DFT results

Interstitial W in monoclinic As2Se3 (P21/c) was studied in DD-RSH-CAM (remark: a lower state may be missing; spin-orbit coupling matters here, and is left out; less sure for a partly filled d or f shell; a charge may not be stable; this method missed its lab check), where its (+3/+2) triple donor level above the valence band equals 0.64 eV, its (+3/+2) triple donor level below the conduction band equals 1.55 eV, its (+2/+1) double donor level above the valence band equals 0.70 eV and its (+2/+1) double donor level below the conduction band equals 1.48 eV.